First-principles data

We ran ωB97M-V//ωB97X-D3(BJ) on the gas-phase dissociation InCl2(NEtMe)⁺ → InCl(NEtMe) + Cl⁺ (remark: not checked against measurements; the ion is at best metastable) and found that its dissociation energy at 0 K is 8.79 eV. We ran HISS on an O vacancy near the interface of HfO₂ on SiO₂ on Si(001) (0.1 Å into the amorphous SiO2 from interface 3, the second interface of SiO2 with HfO2, total charge +1, reaction: H in the O vacancy → the vacancy + H on a nearby anion) (remark: one path at one site in one model; not checked against measurements) and found that its forward barrier is 2.30 eV, its reverse barrier is 0.27 eV and its reaction energy (final less initial state) is 2.03 eV. We ran ωB97M-V//ωB97X-D3(BJ) on the gas-phase dissociation InH2(hmds)⁺ → InH(hmds)⁺ + H (hmds: bis(trimethylsilyl)amido) (remark: not checked against measurements) and found that its dissociation energy at 0 K is 1.19 eV. When substitutional Ge at the Al site 4.4 Å below the Al/Ir-terminated IrAl(110) surface is calculated with rev-vdW-DF2, the height of Ge above the clean surface's top atoms is -4.37 Å, the displacement of Ge from the lattice site is 0.02 Å, the distance from Ge to the nearest Ir is 2.52 Å, the distance from Ge to the nearest Al is 3.04 Å, the Bader charge of Ge is 0.67 e and the largest displacement of a host atom is 0.06 Å. When Ni6 cluster on Ta(110) (lowest-energy non-flat-lying structure) is calculated with r2SCAN+rVV10, the shortest Ni-Ni distance within the cluster is 2.29 Å, the shortest distance to a surface Ta atom is 2.39 Å, the net Bader charge on the cluster is -2.82 e, the net Hirshfeld spin moment on the cluster is 0.9 μB and the adhesion energy against the free cluster frozen in this shape (positive if bound) is 17.02 eV. When an ordered monolayer of the thiol C12H26S (R-SH → RS* + H*, R = dodecyl, H* on a surface anion) on clean alpha-Al₂O₃ (0001) (3.41 × 10¹⁴ molecules/cm², 2 per cell) is calculated with r2SCAN+rVV10 on rev-vdW-DF2 geometries (remark: this kind of calculation missed its lab check; such changes were mostly too negative), the change in work function on coating (the step in the vacuum level, with no band bending) is 1.13 eV. We ran r2SCAN+rVV10 on tetragonal Hf₀.₅Zr₀.₅O₂ (P42/nmc) whose O sites are 1.56% vacant, uncompensated (in-plane cell vectors of the polar phase's (111) plane scaled by 0% biaxial strain, own orientation of lowest energy, one special quasi-random Hf₁₆Zr₁₆O₆₃ cell) (remark: not checked against measurements) and found that its mean optical permittivity is 5.11. We ran HSE06 at r2SCAN's lattice on a complex of Ti substituting for Si and an O interstitial in 4H-silicon carbide (4H polytype, charge -2, Cs symmetry, atom: the defect's O, with 3 Si and 1 Ti as neighbours) and found that its single-atom (Einstein) wavenumber (stiffest axis, with all other atoms held) is 680 cm-1. We ran RPBE//rev-vdW-DF2 on decomposition of adsorbed CHCCCHCC to adsorbed CCCHCC and adsorbed CH on the Ru(10-11) surface (remark: not checked against measurements) and found that its reaction energy (each species adsorbed separately) is -0.49 eV. We ran DFT (r2SCAN) on an O atom (bonded to 1 In and 2 Ga; 4.00 Å from the defect) at interstitial H (charge +1; as a hydroxyl; nearest metals Ga at 2.4 Å, Zn at 2.5 Å, Ga at 2.7 Å, Ga at 3.4 Å and Zn at 3.5 Å) in amorphous InGaZnO4 of low density (5.24 g/cm³) (remark: such values missed their lab check; a learned potential made the glass) and found that its quadrupole coupling C_Q of ¹⁷O is 5.33 MHz and its field-gradient asymmetry η is 0.45. When a Ga atom (neighbours O at 1.83, 1.83, 1.84, 1.96 and 2.25 Å; nearest metal In at 2.95 Å; 3.95 Å from the defect) at interstitial H (charge 0; as H on metal; nearest metals In at 1.9 Å, Ga at 2.3 Å, In at 2.5 Å, Ga at 2.9 Å and In at 3.1 Å) in amorphous In-Ga oxide (In:Ga = 1:1) is calculated with HSE06 on r2SCAN geometries (remark: a learned potential made the glass; the structure isn't a minimum in HSE06; this method's Ga and In couplings were 30 to 70% too small in two measured radicals; the isotropic part lacks core polarization; this form is never the stable one in HSE06), the isotropic ⁶⁹Ga hyperfine coupling is -29.9 MHz, the principal ⁶⁹Ga hyperfine value (smallest in size) is -25.1 MHz, the principal ⁶⁹Ga hyperfine value (middle in size) is -32.0 MHz and the principal ⁶⁹Ga hyperfine value (largest in size) is -32.8 MHz. We ran hybrid DFT (HSE06) on P substituting for O in tetragonal rutile stannic oxide (lowest-energy configuration for each charge state) (remark: the same atoms are lower as another defect; a doubtful state; not checked against measurements) and found that its change in formation energy at a hydrostatic volume change of -1.5% (charge +3, Fermi level at the valence band top) is 449 meV, its change in formation energy at a hydrostatic volume change of +1.5% (charge +3, Fermi level at the valence band top) is -474 meV, its change in formation energy at -2% biaxial strain in the (001) plane (charge +3, Fermi level at the valence band top) is 790 meV, its change in formation energy at +2% biaxial strain in the (001) plane (charge +3, Fermi level at the valence band top) is -923 meV, its change in formation energy at -1% strain under uniaxial stress along [100] in the most favourable orientation (charge +3, Fermi level at the valence band top) is 58 meV and its change in formation energy at +1% strain under uniaxial stress along [100] in the most favourable orientation (charge +3, Fermi level at the valence band top) is -124 meV. When an O atom (bonded to 2 In and 1 Zn; to 3 In and 1 Zn without the defect; 1.85 Å from the defect) at interstitial H (charge -1; as a hydroxyl; nearest metals In at 2.6 Å, Zn at 2.6 Å, In at 2.7 Å, In at 2.8 Å and Zn at 2.9 Å) in amorphous mixed oxide of indium, gallium and zinc in the atomic proportions 10:1:1 is calculated with LAK on r2SCAN geometries (remark: such values missed their lab check; a learned potential made the glass; it may ionize in a larger cell; metals trap two of the electrons, and in HSE06 such forms are almost never as stable as charge +1), the quadrupole coupling C_Q of ¹⁷O is 3.58 MHz. We ran r2SCAN-D4//ωB97X-D3(BJ) on the gas-phase abstraction Mo(PhEt)2 + H → Mo(cyclo[C(CHCH3)CHCHCHCHCH])(PhEt) + H2 (PhEt: ethylbenzene) (remark: the same calculation in ωB97M-V missed its lab check on activation energies) and found that its activation enthalpy at 298 K (from separated reactants, doublet path) is -8.8 kJ/mol. When a Si atom (bonded to 3 N at 1.73 to 1.76 Å and 1 Si at 2.62 Å; 1.6 Å from the defect's centre; 4.0 Å into the amorphous Si3N4 from the interface at the metal face (0001) of Al0.25Ga0.75N) at an N vacancy (charge +1; 3.4 Å into the amorphous Si3N4 from the interface at the metal face (0001) of Al0.25Ga0.75N) in a stack of Si₃N₄ on the polar planes of Al₀.₂₅Ga₀.₇₅N is calculated with PBEsol ΔSCF on HSE06 geometries (remark: atoms' shifts narrowly missed their lab check; one small model of the interface; the frozen core made Si's shifts 12% too large in test molecules), the core-level Si 2p binding-energy shift (relative to the same atom without the defect) is 0.15 eV, the initial-state part of the Si 2p shift (relative to the same atom without the defect) is 0.62 eV and the final-state (screening) part of the Si 2p shift (relative to the same atom without the defect) is -0.47 eV. When an O atom (bonded to 2 Al at 1.82 to 2.02 Å and 1 Ti at 1.86 Å; bonded to the added Al; 2.0 Å into the amorphous Al2O3 from the electrode's outer plane) at Al on Ti's site (2.0 Å into the amorphous Al2O3 from the electrode's outer plane) in a stack of amorphous Al2O3 between TiN(001) electrodes with 5.2 more O per nm² is calculated with LAK ΔSCF on r2SCAN geometries (remark: atoms' shifts narrowly missed their lab check; one small model of the interface; the stack has a lower, rebuilt form; includes a wider rearrangement of the stack; atoms move off their sites; the oxide's binding energies are probably too high), the core-level O 1s binding energy (from the Fermi level, calibrated to one measured line) is 530.37 eV. When the gas-phase dissociation SbMe2(iPr) → SbMe2 + iPr is calculated with ωB97M-V//ωB97X-D3(BJ) (remark: not checked against measurements), the bond dissociation energy at 0 K is 2.23 eV. We ran r2SCAN+rVV10 on the reaction Hf(NMe2)4 → C8H23HfN4* + H* (by C-H scission; Hf(NMe2)4 = tetrakis(dimethylamido)hafnium) at a full inhibitor layer of bis(dimethylamino)dimethylsilane (bound by SiMe2(NMe2)2 → SiC6H17N2* + ½ H2; 2.0 per nm²) on bare (110) face of molybdenum (1.54 nm² periodic slab model) (remark: not checked against measurements; an unconfirmed saddle; the inhibitors move aside, over an unknown barrier) and found that its transition-state energy (relative to the separated reactants) is 1.00 eV, its activation barrier (from the adsorbed state) is 1.68 eV and its shift of the transition-state energy by the inhibitor (inhibited less uninhibited surface, each at its best site) is 4.25 eV. When an In atom (neighbours O at 2.08, 2.09, 2.10, 2.18 and 2.31 Å; nearest metal Ga at 3.04 Å; 2.56 Å from the defect) at an O vacancy (charge +1; the missing O was bonded to 1 In, 1 Ga and 1 Zn; nearest metals Zn at 1.7 Å, Ga at 1.9 Å, In at 2.6 Å, Ga at 3.0 Å and Ga at 3.0 Å) in amorphous In-Ga-Zn oxide (In:Ga:Zn = 1:3:2) is calculated with LAK on r2SCAN geometries (remark: not checked against measurements; a learned potential made the glass; the isotropic part lacks core polarization; this form is never the stable one in HSE06), the isotropic ¹¹⁵In hyperfine coupling is 44.4 MHz, the principal ¹¹⁵In hyperfine value (smallest in size) is 43.4 MHz, the principal ¹¹⁵In hyperfine value (middle in size) is 43.8 MHz and the principal ¹¹⁵In hyperfine value (largest in size) is 46.1 MHz. When the reaction Mo(Cp)* + H* → Mo* + CpH* on Si-terminated hexagonal MoSi2(10-11) is calculated with harmonic transition-state theory on r2SCAN+rVV10//rev-vdW-DF2 (remark: the same calculation in rev-vdW-DF2 missed its lab check on barriers; only an estimate, as no saddle converged), the log10 of the forward rate constant in s⁻¹ (200 °C, per site at unit coverages) is -23.1, the log10 of the forward rate constant in s⁻¹ (300 °C, per site at unit coverages) is -16.7, the log10 of the forward rate constant in s⁻¹ (400 °C, per site at unit coverages) is -12.2 and the log10 of the backward rate constant in s⁻¹ (300 °C, per site at unit coverages) is 3.7. We ran r2SCAN+rVV10 on TiCl4 adsorbed on a full inhibitor layer of acetic acid (bound by AcOH + OH* → C2H3O2* + H2O; 4.1 per nm²), less one molecule per cell, on amorphous TiO2 with 4.1 OH per nm² (1.46 nm² cell) (remark: one patch of a glass that a learned potential made) and found that its shortest distance from the molecule's Cl to the surface's H is 2.39 Å, its shortest distance from the molecule's Ti to the surface's O is 2.15 Å, its height of the precursor's Ti above the undisturbed layer's top heavy atom is 1.5 Å and its net Bader charge of the adsorbed molecule is -0.07 e. When the reaction OH* + pyrrole → NC4H4* + H2O on amorphous HfO2 with 6.7 OH per nm² (1.19 nm² cell, gas at 10 Pa) is calculated with transition-state theory on optB88-vdW//r2SCAN+rVV10 (remark: r2SCAN+rVV10 missed its lab check on sticking probabilities; an approximate top, which may be no true saddle; one patch of a glass that a learned potential made), the Arrhenius activation energy of the reaction from the adsorbed state (250 °C) is 0.54 eV, the log10 of the rate constant of the reaction from the adsorbed state in s⁻¹ (250 °C) is 6.4, the log10 of the reverse rate constant in s⁻¹ (250 °C) is 11.1 and the log10 of the reaction probability per collision (250 °C) is -6.6. We ran r2SCAN on r2SCAN+rVV10 geometries on a surface Si atom (bonded to O and 2 C, and to O of the adsorbate; 1.6 Å below the adsorbate-free surface's top heavy atom) beside reacted RuO4 (turned into CH3O4Ru (with CH3 from the slab, on Si)) on amorphous SiO2 with 2.1 OSiMe3 and 2.1 OH per nm² (adsorbed at a surface density of 0.69 × 10¹⁴ per cm²) (remark: one small patch, and a learned potential made the glass; the surface is metastable, as it has a lower form; other products may be lower) and found that its Bader charge of Si (ground state) is 3.00 e and its Bader charge of Si (with the core hole, counting its charge) is 2.60 e. We ran TASK on r2SCAN geometries on InAs (F-43m) with Si replacing 3.12% of the As atoms (5.6×10²⁰ cm⁻³) (non-SOC calculation, ordered array of charge-neutral dopants, undoped r2SCAN+rVV10 cell parameters) (remark: the same calculation in HSE06 missed its lab check) and found that its calculated change in the band gap on doping (between the host-like band edges) is 0.007 eV.